Co/1T-PtS2 monolayer (single adatom) was studied in r²SCAN+rVV10 (remark: this method missed its lab check on barriers; may depend on the cell and k-mesh; assumes that the spin changes freely along the path), where its hopping diffusion barrier in the easiest direction equals 0.211 eV.
a single Ge adatom on bare CoSi2(111), ending in a Si-Co-Si trilayer was studied in r²SCAN+rVV10 (remark: this method missed its lab check on barriers), where its hopping diffusion barrier in the easiest direction equals 0.627 eV.
Within RPBE, a single B adatom on Ta(100) (remark: the same calculation in r2SCAN+rVV10 missed its lab check on barriers) is found to have a hopping diffusion barrier in the easiest direction of 2.010 eV.
V/1T-HfS2 monolayer (single adatom) was studied in HSE06//r²SCAN+rVV10 (remark: the same calculation in r2SCAN+rVV10 missed its lab check on barriers; the program warned about an electronic state; may depend on the cell and k-mesh), where its hopping diffusion barrier in the easiest direction equals 0.564 eV.
a lone W atom adsorbed on Ti(0001) with both in-plane lattice constants expanded by 1.5% was studied in RPBE (remark: not checked against measurements; functionals disagree on its spin), where its hopping diffusion barrier in the easiest direction equals 0.156 eV and its barrier for exchange with a surface atom equals 0.781 eV.
Within RPBE, a single bismuth atom on the (100) face of rhodium (remark: the same calculation in r2SCAN+rVV10 missed its lab check on barriers) is found to have a hopping diffusion barrier in the easiest direction of 0.789 eV.
a lone Ag atom adsorbed on Cu(100) with both in-plane lattice constants expanded by 3% was studied in r²SCAN+rVV10 (remark: not checked against measurements), where its hopping diffusion barrier in the easiest direction equals 0.485 eV and its barrier for exchange with a surface atom equals 0.821 eV.
a single iron atom on the (100) face of nickel was studied in r²SCAN+rVV10 (remark: this method missed its lab check on barriers), where its hopping diffusion barrier in the easiest direction equals 0.728 eV and its barrier for exchange with a surface atom equals 1.210 eV.
Within RPBE, a single zirconium atom on the (111) face of platinum (remark: the same calculation in r2SCAN+rVV10 missed its lab check on barriers) is found to have a hopping diffusion barrier in the easiest direction of 0.176 eV.
Within RPBE, a lone Mo atom adsorbed on Au(111) with both in-plane lattice constants expanded by 1.5% (remark: not checked against measurements) is found to have a hopping diffusion barrier in the easiest direction of 0.050 eV and a barrier for exchange with a surface atom of 0.236 eV.
Within PBEsol, a single magnesium atom on the (10-10) face of ruthenium (remark: the same calculation in r2SCAN+rVV10 missed its lab check on barriers) is found to have a hopping diffusion barrier in the easiest direction of 0.119 eV and a hopping diffusion barrier in the second easiest direction of 0.767 eV.
a single Zn adatom on monolayer 1T-PtSe2 was studied in r²SCAN+rVV10 (remark: this method missed its lab check on barriers), where its hopping diffusion barrier in the easiest direction equals 0.109 eV.